{"formula": "ordered Cd0.25Zn0.75O", "sg": "R3m, no. 160", "xc": "PET-MAD-S 1.6 (machine-learned potential)", "shear modulus (VRH average) [GPa]": 30.80, "E_Hill [GPa]": 85.77, "c11 [GPa]": 184.0, "c12 [GPa]": 103.7, "c13 [GPa]": 97.19, "c33 [GPa]": 237.7}
{"formula": "Cs5AgI4", "sg": "I4/mmm, no. 139", "xc": "PET-MAD-S 1.6 (machine-learned potential)", "shear modulus (VRH average) [GPa]": 4.43, "E_Hill [GPa]": 11.17, "c11 [GPa]": 13.73, "c12 [GPa]": 8.84, "c13 [GPa]": 0.94, "c33 [GPa]": 21.08}
{"formula": "ordered Mg0.2Zn0.8S0.6Te0.4", "sg": "R3m, no. 160", "xc": "MACE-MPA-0 (machine-learned potential)", "shear modulus (VRH average) [GPa]": 16.18, "E_Hill [GPa]": 43.32, "c11 [GPa]": 66.36, "c12 [GPa]": 32.19, "c13 [GPa]": 27.78, "c33 [GPa]": 99.75}
{"formula": "NaScSeTe", "sg": "R3m", "xc": "PET-MAD-S 1.6+D3(BJ) (machine-learned potential)", "shear modulus (VRH average) [GPa]": 29.28, "E_Hill [GPa]": 71.18, "c11 [GPa]": 93.53, "c12 [GPa]": 21.99, "c13 [GPa]": 21.61, "c33 [GPa]": 63.46}
{"formula": "Cu3Au-type Pd3Sn", "xc": "r²SCAN", "shear modulus (VRH average) [GPa]": 61.84, "E_Hill [GPa]": 165.3, "c11 [GPa]": 231.1, "c12 [GPa]": 136.9, "c44 [GPa]": 74.20, "isotropic Poisson ratio (VRH)": 0.336}
{"formula": "CuSnBi", "sg": "F-43m, no. 216", "xc": "r²SCAN", "shear modulus (VRH average) [GPa]": 13.34, "E_Hill [GPa]": 37.55, "c11 [GPa]": 116.1, "c12 [GPa]": 42.91, "c44 [GPa]": 5.71, "isotropic Poisson ratio (VRH)": 0.407}
{"formula": "Ca6GeO8", "sg": "Fm-3m", "xc": "PET-OMat-S+D3(BJ) (machine-learned potential)", "shear modulus (VRH average) [GPa]": 72.01, "E_Hill [GPa]": 177.0, "c11 [GPa]": 212.7, "c12 [GPa]": 57.19, "c44 [GPa]": 68.42, "isotropic Poisson ratio (VRH)": 0.229}
{"formula": "ScNb2B4", "sg": "Immm", "xc": "PET-OMAD-S (machine-learned potential)", "shear modulus (VRH average) [GPa]": 181.4, "E_Hill [GPa]": 425.7, "isotropic Poisson ratio (VRH)": 0.173, "aggregate compressional wave velocity V_P [km s⁻¹]": 8.627, "isotropic aggregate V_S [km s⁻¹]": 5.424, "Debye temperature from elastic constants [K]": 810.8}
{"formula": "LiBiSSe", "sg": "R3m, no. 160", "xc": "PET-OMAD-S (machine-learned potential)", "shear modulus (VRH average) [GPa]": 23.40, "E_Hill [GPa]": 59.04, "c11 [GPa]": 83.14, "c12 [GPa]": 29.51, "c13 [GPa]": 24.20, "c33 [GPa]": 57.18}
{"formula": "InGa2As2Sb", "sg": "P3m1, no. 156", "xc": "PET-OMat-S (machine-learned potential)", "shear modulus (VRH average) [GPa]": 25.27, "E_Hill [GPa]": 64.15, "c11 [GPa]": 76.28, "c12 [GPa]": 28.48, "c13 [GPa]": 27.94, "c33 [GPa]": 98.95}
{"formula": "Pd2AuIn", "sg": "P4/mmm, no. 123", "xc": "PET-OMAD-S (machine-learned potential)", "shear modulus (VRH average) [GPa]": 50.93, "E_Hill [GPa]": 137.7, "c11 [GPa]": 212.3, "c12 [GPa]": 110.6, "c13 [GPa]": 140.6, "c33 [GPa]": 186.5}
{"formula": "PbMnF6", "sg": "R-3m, no. 166", "xc": "PET-OMat-S (machine-learned potential)", "shear modulus (VRH average) [GPa]": 10.46, "E_Hill [GPa]": 29.50, "c11 [GPa]": 59.89, "c12 [GPa]": 49.02, "c13 [GPa]": 42.13, "c33 [GPa]": 126.7}
{"formula": "BaSrCu", "sg": "I4mm, no. 107", "xc": "PET-MAD-S 1.6 (machine-learned potential)", "shear modulus (VRH average) [GPa]": 11.78, "E_Hill [GPa]": 29.31, "c11 [GPa]": 45.69, "c12 [GPa]": 6.49, "c13 [GPa]": 5.24, "c33 [GPa]": 46.48}
{"formula": "LaY2Cu3O6", "sg": "C2/m, no. 12", "xc": "MACE-MPA-0+D3(BJ) (machine-learned potential)", "shear modulus (VRH average) [GPa]": 34.70, "E_Hill [GPa]": 94.91, "highest zone-center phonon frequency of the computed cell [cm⁻¹]": 652.9, "excess enthalpy over a mechanical mixture of R-3m YCuO2 and R-3m LaCuO2 [meV per atom]": 5.638, "isotropic Poisson ratio (VRH)": 0.368, "aggregate compressional wave velocity V_P [km s⁻¹]": 5.702}
{"formula": "LaAgTe2", "sg": "P-421m, no. 113", "xc": "MACE-MPA-0+D3(BJ) (machine-learned potential)", "shear modulus (VRH average) [GPa]": 15.52, "E_Hill [GPa]": 40.27, "c11 [GPa]": 49.69, "c12 [GPa]": 28.06, "c13 [GPa]": 24.49, "c33 [GPa]": 45.86}
{"formula": "ordered K1.5Na0.5S", "sg": "P-4m2, no. 115", "xc": "PBEsol", "shear modulus (VRH average) [GPa]": 8.67, "E_Hill [GPa]": 22.95, "c11 [GPa]": 33.99, "c12 [GPa]": 18.67, "c13 [GPa]": 12.79}
{"formula": "GaAl3N3P", "sg": "Amm2, no. 38", "xc": "PET-OMat-S (machine-learned potential)", "shear modulus (VRH average) [GPa]": 77.32, "E_Hill [GPa]": 195.6, "isotropic Poisson ratio (VRH)": 0.265, "calculated Vickers hardness (empirical relation) [GPa]": 11.68, "aggregate compressional wave velocity V_P [km s⁻¹]": 8.229, "isotropic aggregate V_S [km s⁻¹]": 4.656}
{"formula": "Sc4P3Se", "sg": "Pm-3m, no. 221", "xc": "PET-OMAD-S (machine-learned potential)", "shear modulus (VRH average) [GPa]": 62.61, "E_Hill [GPa]": 153.3, "c11 [GPa]": 237.7, "c12 [GPa]": 20.25, "c44 [GPa]": 42.53, "isotropic Poisson ratio (VRH)": 0.224}
{"formula": "KNaS2O5", "sg": "P21/m, no. 11", "xc": "r²SCAN", "shear modulus (VRH average) [GPa]": 4.21, "E_Hill [GPa]": 11.53, "highest zone-center phonon frequency of the computed cell [cm⁻¹]": 1243, "isotropic Poisson ratio (VRH)": 0.370, "aggregate compressional wave velocity V_P [km s⁻¹]": 3.095, "isotropic aggregate V_S [km s⁻¹]": 1.407}
{"formula": "Cd4ZnS4Te", "sg": "I-4m2", "xc": "Stillinger-Weber (force field)", "shear modulus (VRH average) [GPa]": 30.24, "E_Hill [GPa]": 78.17, "c11 [GPa]": 113.7, "c12 [GPa]": 34.26, "c13 [GPa]": 44.32, "c33 [GPa]": 92.72}
{"formula": "ordered Ba0.5Ca0.5GeO3", "sg": "Fm-3m, no. 225", "xc": "MACE-MPA-0 (machine-learned potential)", "shear modulus (VRH average) [GPa]": 112.4, "E_Hill [GPa]": 275.5, "c11 [GPa]": 265.9, "c12 [GPa]": 118.2, "c44 [GPa]": 148.9, "isotropic Poisson ratio (VRH)": 0.226}
{"formula": "Mg2Zn4SSe2Te3", "sg": "Pm, no. 6", "xc": "MACE-MPA-0 (machine-learned potential)", "shear modulus (VRH average) [GPa]": 19.35, "E_Hill [GPa]": 50.87, "highest zone-center phonon frequency of the computed cell [cm⁻¹]": 309.9, "excess enthalpy over a mechanical mixture of Pm Zn6SSe2Te3 and Pm Mg6SSe2Te3 [meV per atom]": 15.82, "isotropic Poisson ratio (VRH)": 0.314, "aggregate compressional wave velocity V_P [km s⁻¹]": 3.996}
{"formula": "Hg3S2Se", "sg": "Cmc21, no. 36", "xc": "PET-OMat-S+D3(BJ) (machine-learned potential)", "shear modulus (VRH average) [GPa]": 14.08, "E_Hill [GPa]": 38.76, "isotropic Poisson ratio (VRH)": 0.376, "aggregate compressional wave velocity V_P [km s⁻¹]": 3.054, "isotropic aggregate V_S [km s⁻¹]": 1.361, "Debye temperature from elastic constants [K]": 152.2}
{"formula": "LuRhF6", "sg": "R-3, no. 148", "xc": "PBEsol", "shear modulus (VRH average) [GPa]": 21.22, "E_Hill [GPa]": 41.38, "c11 [GPa]": 36.70, "c12 [GPa]": -17.02, "c13 [GPa]": 14.06}
{"formula": "RaSrBr4", "sg": "R-3m, no. 166", "xc": "PET-MAD-S 1.6+D3(BJ) (machine-learned potential)", "shear modulus (VRH average) [GPa]": 7.55, "E_Hill [GPa]": 20.79, "c11 [GPa]": 37.95, "c12 [GPa]": 24.10, "c13 [GPa]": 24.21, "c33 [GPa]": 34.18}
{"formula": "CoGeN2", "sg": "P63/mmc, no. 194", "xc": "MACE-MPA-0 (machine-learned potential)", "remark": "doubtful: it relaxed to a cell whose proportions differ from the given one's by over 8%", "shear modulus (VRH average) [GPa]": 39.35, "E_Hill [GPa]": 103.3, "c11 [GPa]": 99.98, "c12 [GPa]": 69.75, "c13 [GPa]": 61.85, "c33 [GPa]": 324.4}
{"formula": "ordered MgS0.5Se0.5", "sg": "I-42d, no. 122", "xc": "PBEsol", "shear modulus (VRH average) [GPa]": 16.55, "E_Hill [GPa]": 44.98, "c11 [GPa]": 65.08, "c12 [GPa]": 47.06, "c13 [GPa]": 47.11}
{"formula": "LiGaTe2", "sg": "R-3m, no. 166", "xc": "PET-MAD-S 1.6 (machine-learned potential)", "shear modulus (VRH average) [GPa]": 20.30, "E_Hill [GPa]": 51.27, "c11 [GPa]": 63.81, "c12 [GPa]": 34.29, "c13 [GPa]": 17.27, "c33 [GPa]": 61.07}
{"formula": "Ag2CdGeS2Te2", "sg": "Fmm2, no. 42", "xc": "PET-OMat-S (machine-learned potential)", "shear modulus (VRH average) [GPa]": 12.96, "E_Hill [GPa]": 35.36, "isotropic Poisson ratio (VRH)": 0.364, "aggregate compressional wave velocity V_P [km s⁻¹]": 3.383, "isotropic aggregate V_S [km s⁻¹]": 1.562, "Debye temperature from elastic constants [K]": 172.2}
{"formula": "ordered Ba2.5Sr0.5BPO3", "sg": "P-6m2, no. 187", "xc": "PBEsol", "shear modulus (VRH average) [GPa]": 30.30, "E_Hill [GPa]": 75.30, "highest zone-center phonon frequency of the computed cell [cm⁻¹]": 1205, "excess enthalpy over a mechanical mixture of P63/mmc Sr3BPO3 and P63/mmc Ba3BPO3 [meV per atom]": 0.392, "isotropic Poisson ratio (VRH)": 0.243, "aggregate compressional wave velocity V_P [km s⁻¹]": 4.344}
{"formula": "ordered Sc0.4Ga0.6N", "sg": "Imm2, no. 44", "xc": "PBEsol", "shear modulus (VRH average) [GPa]": 64.31, "E_Hill [GPa]": 170.8, "isotropic Poisson ratio (VRH)": 0.328, "aggregate compressional wave velocity V_P [km s⁻¹]": 7.146, "isotropic aggregate V_S [km s⁻¹]": 3.615}
{"formula": "Lu4C3", "sg": "I-43d, no. 220", "xc": "SevenNet-l3i5 (machine-learned potential)", "shear modulus (VRH average) [GPa]": 23.36, "E_Hill [GPa]": 65.62, "c11 [GPa]": 139.0, "c12 [GPa]": 101.9, "c44 [GPa]": 27.24, "isotropic Poisson ratio (VRH)": 0.404}